First-principles data

[WC] LiTe2V [P63/mmc, no. 194], +1% (0001) biaxial strain: calculated bandgap = 0.26 eV